With r²SCAN+rVV10, we obtain for SiMe(OMe)3 adsorbed on bare Cu(111) (undissociated, 1.14 molecules/nm²) a minimum O-Cu distance between adsorbate O and surface Cu of 2.25 Å, a largest adsorption-induced change in Si-O bond length of 0.022 Å, a largest adsorption-induced change in C-O bond length of 0.022 Å and a largest adsorption-induced change in Si-C bond length of -0.010 Å.